Computed values

## TaWN2 (space group Imm2), neutral vacant Ta site, 32-atom supercell
LDA results
electronic DOS in a window of about ±0.4 eV centered on the Fermi energy: 0.234 states/eV per atom

## ordered Sn0.5Ge0.25Si0.25 (space group R3m)
PW91 results
electronic DOS in a window of about ±0.4 eV centered on the Fermi energy: 0.206 states/eV per atom

## ordered W0.5Mo0.5P1.5As0.5 (space group Cm), neutral As-on-Mo antisite defect, 36-atom supercell
PBEsol results
electronic DOS in a window of about ±0.4 eV centered on the Fermi energy: 0.213 states/eV per atom

## CaAg2P2 (space group I4/mmm), neutral vacant P site, 25-atom supercell
PBE results
electronic DOS in a window of about ±0.4 eV centered on the Fermi energy: 0.261 states/eV per atom

## ordered W0.25Mo0.75GeSi (space group P4mm)
PBE results
electronic DOS in a window of about ±0.4 eV centered on the Fermi energy: 0.200 states/eV per atom

## Mg2SnCdSe4 (space group P4/mmm)
PBE results
electronic DOS in a window of about ±0.4 eV centered on the Fermi energy: 0.108 states/eV per atom

## HfZr3CN3 (space group Pmmm), Mo on the Hf site, site fraction 1/4
r2SCAN+SOC results
electronic DOS in a window of about ±0.4 eV centered on the Fermi energy: 0.259 states/eV per atom

## ordered Ga0.4Al0.6 (space group C2/m), Sn on the Ga site, site fraction 1/16
PBE results
electronic DOS in a window of about ±0.4 eV centered on the Fermi energy: 0.383 states/eV per atom

## CaMnSi (space group P4/nmm), neutral vacant Mn site, 24-atom supercell
PBEsol results
electronic DOS in a window of about ±0.4 eV centered on the Fermi energy: 0.751 states/eV per atom
spin polarisation of the electronic states near the Fermi level: -0.69 %
net spin magnetic moment per cell: 10.06 Bohr magnetons
highest spin moment of any atom: 2.003 Bohr magnetons

## ZrSnS2Se2 (space group P2/m)
optB88-vdW results
remark: doubtful
electronic DOS in a window of about ±0.4 eV centered on the Fermi energy: 0.207 states/eV per atom

## Hf4CN3 (space group Cmmm)
PBEsol results
electronic DOS in a window of about ±0.4 eV centered on the Fermi energy: 0.251 states/eV per atom

## diamond-cubic germanium (space group Fd-3m), neutral interstitial H atom, 32-atom supercell
PBE results
remark: doubtful
electronic DOS in a window of about ±0.4 eV centered on the Fermi energy: 0.120 states/eV per atom

## Cu2GeSe3 (space group Cm), Sb substituting for Ge, 1 in 5
PBE results
electronic DOS in a window of about ±0.4 eV centered on the Fermi energy: 0.235 states/eV per atom

## Mo6IrAu (space group Pm-3), Li on the Au site, site fraction 1/4
r2SCAN+D3(BJ)-ATM results
remark: doubtful: the average over energy may be far from the value at the Fermi level itself, and can even change the other way
electronic DOS in a window of about ±0.4 eV centered on the Fermi energy: 0.956 states/eV per atom

## ordered Hf0.25Ti0.75N (space group R-3m), neutral vacant Ti site (site 1 of 2), 32-atom supercell
PBEsol results
remark: doubtful: the average over energy may be far from the value at the Fermi level itself, and can even change the other way
electronic DOS in a window of about ±0.4 eV centered on the Fermi energy: 0.367 states/eV per atom

## fcc elemental silver
PBE results
electronic DOS in a window of about ±0.4 eV centered on the Fermi energy: 0.311 states/eV per atom
direction-averaged ωp: 8.987 eV
bulk resistivity × MFP, directional mean: 8.691 10⁻¹⁶ Ω m²
observed: plasma energy = 9.17 eV (Drude fit to measured dielectric function)

## InLiO (space group P4/mmm), Co on the Li site, 25% Co substitution
LDA+U results
remark: doubtful
electronic DOS in a window of about ±0.4 eV centered on the Fermi energy: 0.234 states/eV per atom
spin polarisation of the electronic states near the Fermi level: -20.49 %

## tetragonal CrB (space group I41/amd), (110) surface, 4.1 Å film
LDA results
electronic DOS in a window of about ±0.4 eV centered on the Fermi energy: 0.702 states/eV per atom

## 1T-titanium(IV) sulfide, ε_biaxial = +1.5%, strain plane (0001)
LDA (VWN) results
electronic DOS in a window of about ±0.4 eV centered on the Fermi energy: 0.233 states/eV per atom

## AgCuAl (space group P3m1), neutral vacant Cu site, 27-atom supercell
LAK results
remark: doubtful: the k-mesh, or the interpolation on it, may be too coarse
electronic DOS in a window of about ±0.4 eV centered on the Fermi energy: 0.289 states/eV per atom

## SmMn2Si2 (space group I4/mmm), ε_biaxial = -3%, strain plane (001) in the ordered-cell basis
r2SCAN results
remark: doubtful
electronic DOS in a window of about ±0.4 eV centered on the Fermi energy: 1.038 states/eV per atom
spin polarisation of the electronic states near the Fermi level: 33.78 %

## ordered NbS1.5Se0.5 (space group P3m1), neutral vacant S site (site 1 of 3), 24-atom supercell
PBE+D3(BJ) results
remark: doubtful
electronic DOS in a window of about ±0.4 eV centered on the Fermi energy: 0.573 states/eV per atom

## ThCr2Si2-type BaPd2As2 (space group I4/mmm), neutral interstitial B atom, 25-atom supercell
PBE results
remark: doubtful: the average over energy may be far from the value at the Fermi level itself, and can even change the other way
electronic DOS in a window of about ±0.4 eV centered on the Fermi energy: 0.420 states/eV per atom

## PtTe (space group R-3m), Pd on the Pt site, site fraction 1/14
PBE+D3(BJ) results
electronic DOS in a window of about ±0.4 eV centered on the Fermi energy: 0.458 states/eV per atom